Computed values

According to vdW-DF-cx, LiBa2AgSb2 (P-6m2, No. 187) has a cell volume per atom of 31.0 Å³/atom.